At the transition-state theory on r2SCAN+rVV10 (no better than guessing on published processes) level, the initial uptake of tetrakis(dimethylamido)hafnium after the inhibitor thiophene (100 Pa; a full layer wherever it stays) on bare W(110) versus amorphous HfO2 with 6.7 OH per nm² (precursor at 10 Pa) (remark: this method missed its lab check on sticking probabilities; first steps on ideal surfaces, not a film's selectivity; one patch of a glass that a learned potential made; this approach missed its lab check on selectivity; uptake on W(110) is rough) shows a log10 of the uptake rate ratio of W(110) to HfO₂ at 150 °C of -9.8, a log10 of the uptake rate ratio of W(110) to HfO₂ at 250 °C of -10.0 and a log10 of the uptake rate ratio of W(110) to HfO₂ at 350 °C of -10.1.